Calculated properties

the aqueous cleavage of the Si-O bond of Si(OH)2F-OSiH3 (a cluster model of SiO2) by HF with acetic acid, 3 further explicit waters, etchant at 1 mol/L, its parts already together, associative path / ωB97M-V/SMD//B3LYP-D4 (remark: this method missed its lab check) / electronic energy of the pre-reaction complex with respect to the separated reactants -45.7 kJ/mol / electronic energy of TS1 (Si–F bond formation) relative to the isolated reactants -29.5 kJ/mol / electronic energy change from the separated reactants to the first intermediate (adduct) -59.5 kJ/mol / electronic energy of TS2 (H transfer) relative to the separated reactants -38.1 kJ/mol / electronic energy of the second intermediate (adduct) relative to the isolated reactants -43.9 kJ/mol / TS3 electronic energy (Si-O bond breaks, vs. free reactants) -32.8 kJ/mol
clean (0001) facet of Ru, reaction Ru(PhEt)(Et-chd) → Ru(PhEt)* + Et-chd* (Ru(PhEt)(Et-chd) = (1-ethyl-1,4-cyclohexadiene)(ethylbenzene)ruthenium) at a full inhibitor layer of aniline (bound by aniline → C6H6N* + ½ H2; 1.9 per nm²), less one molecule per cell,, 1.57 nm² supercell, gas pressure 10 Pa / transition-state theory on r2SCAN+rVV10 (remark: not checked against measurements; from a constrained structure, not a true saddle; with estimated vibrations) / Arrhenius activation energy for reaction from the adsorbed state (250 °C) 1.92 eV / log10 of the attempt frequency for reaction from the adsorbed state in s⁻¹ at 250 °C 13.1 / log10(k/s⁻¹) from the adsorbed state at 250 °C -5.4 / log k_b (base 10, backward reaction, s⁻¹) at 250 °C -0.7 / log10 of the forward turnover frequency in s⁻¹ at 250 °C, neglecting the reverse reaction -5.4
initially bare bixbyite Y2O3(111), after adsorbing 3.1 HCl per nm², 1.94 nm² cell / r2SCAN+rVV10 (remark: a rebuilt layer, which a real surface needn't reach; from a provisional projection) / mean H-O ICOHP for added H bonded to 1 O -9.35 eV / avg. H-O bond order from ICOBI, added H on 1 O 0.82
gaseous CHF2CH2, name: 2,2-difluoroethyl radical / B2GP-PLYP-D3(BJ)//ωB97X-D3(BJ) (remark: not checked against measurements) / IP_vert 10.25 eV / IE_ad (rearranged cation structure) 7.58 eV / electron affinity at the fixed neutral geometry 0.68 eV / adiabatic electron affinity EA_ad (anion fragments into a weakly bound complex) 1.91 eV / VDE (fragmented anion, loosely held together) 4.34 eV
[AsO2(OH)2]⁻ dissolved in water, singlet, tetrahedral structure / B3LYP-D4/C-PCM with no outer waters / shortest bond length from As to oxo 1.654 Å / longest bond length from As to oxo 1.660 Å / d(As–OH) 1.787 Å
zinc monoxide, O vacancy defect, spin state with total moment 1 μB for defect charge +1 and 0 μB for defect charge 0 / r2SCAN + one-dimensional multiphonon theory with HSE06 coupling (remark: one charge is never the lowest (negative U); from an extrapolated curve; other routes probably dominate; such values missed their lab check badly, and real capture can be far faster) / direct multiphonon hole capture cross-section at 300 K, charge state 0 1.4e-19 cm²
gas-phase reaction Pt(iPr-amd)2 → Pt(iPr-amd) + iPr-amd, iPr-amd: N,N'-diisopropylacetamidinato / ωB97M(2)//PBE0-D3(BJ) (remark: not checked against measurements) / reaction enthalpy for bond cleavage at 298 K 467.7 kJ/mol
wolfram in Im-3m, no. 229, unsupported (100) film with a thickness of 0.48 nm, made, number of atomic layers: 3, T: 300 K, transport axis: [001] / RPBE on rescaled r2SCAN geometries (remark: not checked against measurements; functionals differ widely on its moments) / width-normalised ballistic conductance for a chemical potential shift of -0.2 eV 9.18 G₀/nm / width-normalised ballistic conductance for a chemical potential shift of -0.1 eV 10.5 G₀/nm / width-normalised ballistic conductance for a chemical potential shift of +0.1 eV 11.3 G₀/nm / width-normalised ballistic conductance for a chemical potential shift of +0.2 eV 11.5 G₀/nm
gas-phase dissociative electron attachment e⁻ + AlMe2(O2CH) → AlMe(O2CH) + CH3⁻ / r2SCAN-D4//ωB97X-D3(BJ) (remark: not checked against measurements) / minimum energy thermochemically required for the reaction at 0 K 3.55 eV
gas-phase reaction SnHI3 → SnI3 + H / PBE0-D3(BJ) / d(Sn-H) to the leaving ligand in the reactant 1.703 Å / Σ(Wiberg-Mayer bond orders) to the leaving ligand 0.86 / relaxed force constant of the dissociating bond 223 N/m / Bader charge of the leaving ligand in the reactant -0.28 e / D_e (frozen fragment geometries) 267 kJ/mol
ceria (ceric oxide) in Fm-3m, no. 225, N-on-O substitution / HSE (remark: this charge state isn't settled) / N–O nearest-neighbour bond length for charge +5 1.26 Å / displacement of N from the lattice site in charge state +5 2.45 Å / N–O nearest-neighbour bond length for charge +4 1.35 Å / displacement of N from the lattice site in charge state +4 2.44 Å / N–O nearest-neighbour bond length for charge +2 1.33 Å / displacement of N from the lattice site in charge state +2 0.59 Å
V_O plus 2 N replacing 2 neighboring O, near the a-HfO2/a-InGaZn4O7 heterointerface, in the amorphous InGaZn4O7, 0.6 Å away from interface 1 / HSE (remark: one site in one model; this method missed its lab check) / isotropic HFCC (14N) of the atom with the largest spin population, charge state +3 29.2 MHz
amorphous InGaZnO4 of low density (5.24 g/cm³), O atom (bonded to 2 In, 1 Ga and 1 Zn; 2.97 Å from the defect) at an O vacancy holding two H (charge +2; as one H on metal and a hydroxyl; the missing O was bonded to 2 In and 1 Ga; nearest metals Ga at 1.8 Å, In at 2.3 Å, In at 2.4 Å, Ga at 3.2 Å and In at 3.4 Å) / HSE06 on r2SCAN geometries (remark: such values missed their lab check; a learned potential made the glass) / ¹⁷O quadrupole coupling constant (C_Q) -4.26 MHz
the reaction Mo((CH3)3CN)* → Mo(CH3C(CH2)(CH3)N)* + H* on Mo(110) / harmonic transition-state theory on optB88-vdW//rev-vdW-DF2 (remark: the same calculation in rev-vdW-DF2 missed its lab check on barriers; the barrier may be too low, as DFT didn't follow the whole path) / log10 of the site-normalized backward rate constant in s⁻¹ at unit coverages, 300 °C 4.8
monolayer H-terminated Si(110) (one H per top Si atom) after adsorbing 4.8 HF molecules per nm², A = 1.25 nm² per surface cell / RPBE//r2SCAN+rVV10 (remark: a rebuilt layer, which a real surface needn't reach; r2SCAN+rVV10 missed its lab check on level shifts) / shift of the vacuum level from the unmodified surface, relative to the potential deep in the slab 0.60 eV
Ge (Fd-3m) with Al on 1.85% of the Ge sites (8.1×10²⁰ cm⁻³), periodic array of neutral dopants, at the undoped r2SCAN lattice, no spin-orbit coupling, conduction band edge taken at L / TASK on r2SCAN geometries (remark: not checked against measurements) / VBM energy of the doped crystal relative to the pristine VBM, after alignment at the host cores 0.095 eV / Bloch spectral weight of the VB edge 97 % / Al contribution to the valence band maximum 1.6 % / CBM energy of the doped crystal relative to the pristine CBM, after alignment at the host cores 0.083 eV / retained spectral weight at the conduction band minimum (CBM) 96 % / projection of the CBM state onto Al 0.4 %